{"compound": "AlMe2(OiPr) adsorbed on bare NiAl(110)", "system": "molecular adsorbate, areal density 1.08 nm⁻²", "method": "r2SCAN+rVV10", "d_min(Al_ads-Ni_surf) [angstrom]": 2.56, "d_min(O_ads-Al_surf) [angstrom]": 1.84, "maximum adsorption-induced Al–O bond length change [angstrom]": 0.166, "maximum adsorption-induced Al–C bond length change [angstrom]": 0.045, "maximum adsorption-induced C–O bond length change [angstrom]": 0.044}